First-principles data

- alpha-Al2O3, interstitial tungsten (W_i), charge +2, spin 1, about S6 symmetry, nucleus: O with 4 Al at 1.89 to 2.17 Å and 1 W at 2.08 Å, 2.08 Å from the atom with the most spin, mean of 6 alike: r2SCAN on HSE06 geometries nuclear quadrupole coupling constant of ¹⁷O 1.36 MHz, spin density integrated over the atom's Voronoi cell 0.081 electrons
- InP (#216), P-core undissociated 60° dislocation with Ni on the In site,, Burgers vector 1/2⟨110⟩, line along ⟨110⟩, glide plane (111), core structure: glide set, with a 5/7 ring and a single period, one defect per 16.7 Å of line: r2SCAN meta-GGA nearest-neighbor distance of Ni at the dislocation core, charge state +1 2.28 Å, net atomic charge of Ni at the dislocation core from Löwdin population analysis, charge state +1 0.78 e, Hirshfeld moment on the Ni atom at the dislocation core (q = +1) 1.18 Bohr magnetons, lowest-energy site to core center distance (q = +1) 2.4 Å, Voronoi excess volume, before segregation, of its most favourable core site at charge +1 -2.5 %
- monoclinic HfO2, barium-for-hafnium substitution adjacent to an oxygen monovacancy (BaHf–VO), charge +1, spin 1/2, on the O site with 3 Hf at a mean 2.08 Å, about C1 symmetry, nucleus: Hf with 7 O at 2.06 to 2.25 Å, 3.39 Å from the atom with the most spin: HSE06 hybrid DFT (remark: this charge is never the stable one; the isotropic part lacks core polarization) principal component of A(¹⁷⁷Hf) with the smallest absolute value -5.43 MHz, intermediate-magnitude principal value of the ¹⁷⁷Hf hyperfine tensor -5.57 MHz, ¹⁷⁷Hf HFC principal value Aii (greatest in magnitude) -5.88 MHz
- wet-chemical oxidation of the Si-C bond in a SiOCH low-k dielectric (Si(OSiH3)2(OH)-CH3 cluster) by aqueous H2O2, 3 further explicit waters, etchant at 1 mol/L, multistep oxidation: r2SCAN-D4/SMD//B3LYP-D4 (remark: this method missed its lab check; the change with temperature is unreliable) common logarithm of the transition-state theory (TST) rate per bond per second in 1 molar etchant at 80 °C -7.2
- MoO2Cl2 on clean anatase TiO2(001), coverage 0.78 per nm², intact: r2SCAN+rVV10 (remark: not checked against measurements; partly dissociated, with a bond stretched by over 18%; the real surface's reconstruction is left out; the surface is metastable, as it has a lower form; a bond of the surface opens) adsorption energy (negative if bound) -3.67 eV
- an O vacancy near the interface of amorphous Hf0.5Zr0.5O2 on amorphous SiO2, 1.2 Å into the amorphous Hf0.5Zr0.5O2 from interface 1: r2SCAN meta-GGA (remark: one site in one model; a nearby site is lower; a lower state of another sort isn't counted; a lower structure may be missing; the same calculation in HSE06 missed its lab check) (+2/0) charge transition level above the VBM of amorphous Hf0.5Zr0.5O2 3.14 eV
- amorphous indium gallium oxide with an atomic In:Ga ratio of 2:1, O atom (bonded to 3 In; 2.69 Å from the defect) at an O vacancy holding one H (charge +1; as H on metal; the missing O was bonded to 2 In and 2 Ga; nearest metals Ga at 2.0 Å, In at 2.0 Å, In at 2.2 Å, Ga at 2.5 Å and Ga at 3.7 Å): r2SCAN meta-GGA (remark: not checked against measurements; a learned potential made the glass; without the cell's charged background, about 0.2 eV higher per unit of positive charge; with the core hole its sign may differ) initial-state O 1s core-level shift (CLS) from the mean O binding energy in the defect-free film -0.51 eV, initial-state O 1s core-level shift (CLS) from the same atom's binding energy in the pristine structure 0.15 eV
- wurtzite BeO (P63mc), Bi on Be's site: HSE06 hybrid DFT (remark: spin-orbit coupling matters here, and is left out; an unsure finite-size correction; the host's gap may be too narrow) (5−/3−) charge transition level above the VBM 9.03 eV, (5−/3−) charge transition level below the CBM 0.53 eV